Calculated properties

| crystal | symmetry | functional | result |
|---|---|---|---|
| CsErNb6Br18 | P-31c | r²SCAN+rVV10 shifted to the HSE06 gap | long-wavelength limit of the optical refractive index n∞ 2.63; high-frequency dielectric constant ε∞ 6.89; real refractive index (589 nm) 2.23; Δn (long-wavelength limit) 0.057; refractive-index anisotropy at 589 nm 0.023; lowest photon energy with direct absorption coefficient α_dir ≥ 1 μm⁻¹ 1.37 eV |
| Cs2KNp3O12 | R-3m | r²SCAN shifted to the HSE06 gap | long-wavelength limit of the optical refractive index n∞ 2.05; high-frequency dielectric constant ε∞ 4.22; real refractive index (589 nm) 2.17; Δn (long-wavelength limit) 0.129; refractive-index anisotropy at 589 nm 0.233; Abbe value 10 |
| MgV6O5F19 | P1 | r²SCAN+U+rVV10 shifted to the HSE06 gap | long-wavelength limit of the optical refractive index n∞ 1.85; high-frequency dielectric constant ε∞ 3.41; real refractive index (589 nm) 1.91; Δn (long-wavelength limit) 0.156; refractive-index anisotropy at 589 nm 0.197; Abbe value 18 |
| ordered CdTe0.2Se0.8 | P3m1 | r²SCAN+rVV10 shifted to the HSE06 gap | long-wavelength limit of the optical refractive index n∞ 2.53; high-frequency dielectric constant ε∞ 6.42; real refractive index (589 nm) 2.71; Δn (long-wavelength limit) 0.016; refractive-index anisotropy at 589 nm 0.046; lowest photon energy with direct absorption coefficient α_dir ≥ 1 μm⁻¹ 1.52 eV |